formula; method; remark; thermochemical threshold energy at 0 K [eV]
gas-phase DEA reaction Al(GeH₃)Cl₂ + e⁻ → Al(GeH₃)Cl + Cl⁻; ωB97M-V//ωB97X-D3(BJ); not checked against measurements; 1.44
dissociative ionization of gaseous RhH(CO) by electron impact to give RhH + CO⁺ + 2 e⁻; ωB97M-V//ωB97X-D3(BJ); not checked against measurements; 16.02
gas-phase DEA reaction AsOBr + e⁻ → AsBr + O⁻; PBE0-D3(BJ)//ωB97X-D3(BJ); not checked against measurements; 3.56
the gas-phase dissociative electron attachment e⁻ + RhI2 → RhI⁻ + I; ωB97M-V//ωB97X-D3(BJ); "not checked against measurements; a ground state's spin is unsure"; 0.08